dimerized Ge(100)-(2×1) surface with one Cl per dimer atom, after 6.3 O/nm² are adsorbed, removal of one surface atom as GeO(g), lateral cell area of 1.28 nm² by r2SCAN+rVV10 (remark: not checked against measurements; a rebuilt layer, which a real surface needn't reach; an upper bound) -> removal energy of the most easily removed site found, with surface species providing any ligands 2.39 eV
initially bare α-quartz SiO2(0001), closed by siloxane bridges, after adsorbing 2.8 HF per nm², removal of one surface atom as SiF4(g), 1.44 nm² cell by r2SCAN+rVV10 (remark: not checked against measurements; a rebuilt layer, which a real surface needn't reach; an upper bound) -> removal energy of the most easily removed site found, with surface species providing any ligands 6.35 eV
4H-SiC(000-1):H (1 ML H on the top C layer) after substitution of 9.2 H nm⁻² by Br, removal of one surface atom as SiBr4(g), lateral cell area of 0.98 nm² by RPBE//r2SCAN+rVV10 (remark: not checked against measurements; a rebuilt layer, which a real surface needn't reach; an upper bound; its electronic state is in doubt; on the hexagonally stacked one of this polytype's two terraces) -> removal energy of the most easily removed site found, with surface species providing any ligands 0.88 eV
initially bare Pd(100), after adsorbing 9.9 Cl per nm², removal of one surface atom as Pd(g), 1.21 nm² cell by r2SCAN+rVV10 (remark: not checked against measurements; an upper bound; its electronic state is in doubt; r2SCAN+rVV10's magnetism here may be an artefact) -> removal energy of the most easily removed site found, with surface species providing any ligands 4.84 eV
Si(111), each top Si atom capped by one H, after adsorption of 3.5 H nm⁻², removal of one surface atom as SiH4(g), lateral cell area of 1.15 nm² by r2SCAN+rVV10 (remark: not checked against measurements; a rebuilt layer, which a real surface needn't reach; an upper bound) -> removal energy of the most easily removed site found, with surface species providing any ligands 2.06 eV